{"compound": "one Ta interstitial in FSG (SiOF) with 7% F", "system": "charge 0, mean over cells' lowest sites", "method": "r2SCAN+rVV10 on r2SCAN geometries", "remark": "not checked against measurements; the glass is a bond-switching model", "formation energy in the Ta-rich limit (bulk Ta reference) [eV]": 3.68, "solution energy relative to a free Ta atom [eV]": -4.62}
{"compound": "tungsten carbide (WC)", "space_group": "P6̄m2", "system": "bound Cl–vacancy pair, with the vacancy on the W site,, Cl next to 5 W and 5 C, host C displaced off the lattice sites, including the vacancy's formation, Cl taken from Cl2 gas, removed W referred to the pure element", "method": "DFT-r2SCAN", "remark": "not checked against measurements", "solution energy without ZPE correction [eV]": 8.38, "ZPE-corrected solution energy [eV]": 8.43}